Simulation summary

Task: estimate the r²SCAN result for an ordered alloy with phosphorus at a site fraction x = 1/4 on the arsenic sublattice of gallium(III) arsenide (F-43m) (neutral Ga4As3P cell of symmetry P-43m, in shear on (111) along [11-2], other stresses relaxed).
Answer: length of the most stretched Ga–As bond at 0% shear strain 2.446 Å, length of the most stretched Ga–As bond at 1.4% shear strain 2.446 Å, length of the most stretched Ga–As bond at 3.5% shear strain 2.447 Å, length of the most stretched Ga–As bond at 7% shear strain 2.453 Å, length of the most stretched Ga–As bond at 10.5% shear strain 2.461 Å and length of the most stretched Ga–As bond at 14% shear strain 2.472 Å